Simulation summary

We ran PBEsol on ZnIn2Se4 (I-4) (+2% biaxial strain in the (001) plane, other dimensions held) and found that its average nearest-neighbour interatomic distance is 2.517 angstrom, its minimum first-shell coordination distance d_min of Se is 2.477 angstrom and its longest Se–X distance (X = first-shell neighbor) is 2.618 angstrom.

We ran r2SCAN on TaNbC2 (Pm) (on the lattice of TaNbN2) and found that its average nearest-neighbour interatomic distance is 2.121 angstrom and its mean distance d_avg of the 5 nearest atoms from the C site is 2.161 angstrom.

We ran PBE on an ultrathin sheet of AsSbSeTe2 (biaxial strain ε∥ = +3%) and found that its average nearest-neighbour interatomic distance is 2.934 angstrom, its vertical distance between the top and bottom atoms is 6.678 angstrom, its minimum first-shell coordination distance d_min of Sb is 3.003 angstrom and its longest Sb–X distance (X = first-shell neighbor) is 3.024 angstrom.

When Sb6SeTe8 (#8) (+1.2% [010]/[001] shear strain) is calculated with PBE+D3(BJ), the average nearest-neighbour interatomic distance is 2.983 angstrom, the minimum first-shell coordination distance d_min of Se is 2.798 angstrom and the longest Se–X distance (X = first-shell neighbor) is 2.852 angstrom.

When GaInNAs (#156) (biaxially strained by +2% in the (0001) plane, cell otherwise fixed) is calculated with PBEsol, the average nearest-neighbour interatomic distance is 2.218 angstrom, the minimum first-shell coordination distance d_min of Ga is 1.923 angstrom and the longest Ga–X distance (X = first-shell neighbor) is 2.472 angstrom.

We ran PBEsol on CuNi4Co3 (#156) (biaxially strained by -3% in the (10-10) plane, cell otherwise fixed) and found that its average nearest-neighbour interatomic distance is 2.375 angstrom, its minimum first-shell coordination distance d_min of Cu is 2.383 angstrom and its longest Cu–X distance (X = first-shell neighbor) is 2.453 angstrom.

When Cd2SiO4 (#122) (cell parameters taken from Zn2SiO4) is calculated with PBE, the average nearest-neighbour interatomic distance is 1.758 angstrom and the mean distance d_avg of the 4 nearest atoms from the Cd site is 2.119 angstrom.

When Rb4PCl (#187) (cell parameters taken from Cs4PCl) is calculated with PBEsol, the average nearest-neighbour interatomic distance is 3.433 angstrom and the average first-shell bond length around the Rb site is 3.823 angstrom.

We ran PBEsol on NbTaY2O8 (#5) (biaxially strained by +2% in the (001) plane, cell otherwise fixed) and found that its average nearest-neighbour interatomic distance is 1.966 angstrom, its minimum first-shell coordination distance d_min of Y is 2.317 angstrom and its longest Y–X distance (X = first-shell neighbor) is 2.473 angstrom.

We ran PBE on LiSbTe2 (R-3m) (-3% biaxial strain in the (0001) plane, other dimensions held) and found that its average nearest-neighbour interatomic distance is 2.976 angstrom, its minimum first-shell coordination distance d_min of Sb is 3.060 angstrom and its longest Sb–X distance (X = first-shell neighbor) is 3.060 angstrom.

When LuH2 (#225) (cell parameters taken from LaH2) is calculated with PBE, the average nearest-neighbour interatomic distance is 2.451 angstrom and the mean distance d_avg of the 8 nearest atoms from the Lu site is 2.451 angstrom.

We ran PBE on LaBi2O4Cl (P4/mmm) (on the lattice of YBi2O4Cl) and found that its average nearest-neighbour interatomic distance is 2.409 angstrom and its mean distance d_avg of the 8 nearest atoms from the La site is 2.475 angstrom.

When TiN (#194) (cell parameters taken from ZrN) is calculated with LDA, the average nearest-neighbour interatomic distance is 2.256 angstrom and the mean distance d_avg of the 6 nearest atoms from the Ti site is 2.256 angstrom.

We ran PBE+D3(BJ) on SiSSe (#156) (cell parameters taken from GeSSe) and found that its average nearest-neighbour interatomic distance is 2.423 angstrom and its mean distance d_avg of the 6 nearest atoms from the Si site is 2.436 angstrom.

We ran r2SCAN on VWHf2O8 (#65) (biaxially strained by +2% in the (100) plane, cell otherwise fixed) and found that its average nearest-neighbour interatomic distance is 1.986 angstrom, its minimum first-shell coordination distance d_min of Hf is 2.036 angstrom and its longest Hf–X distance (X = first-shell neighbor) is 2.148 angstrom.

When Hg2SeTe (#26) (cell parameters taken from Pb2SeTe) is calculated with PBEsol, the average nearest-neighbour interatomic distance is 2.699 angstrom and the mean distance d_avg of the 6 nearest atoms from the Hg site is 3.291 angstrom.